Computed values

At the RPBE level, H2 on θ-TaN(0001), clean Ta-terminated slab (coverage 1.12 per nm², reacted: split into 2 × H (on Ta), 1 H-H bond opened) (remark: the surface is metastable, as it has a lower form) shows a length of the shortest adsorbate-to-surface H-Ta bond of 2.02 angstrom. At the vdW-DF2 level, SiH4 adsorbed on the clean TaC(100) surface (molecular adsorption, coverage 0.78 nm⁻²) shows a length of the shortest adsorbate-to-surface H-Ta bond of 1.98 angstrom.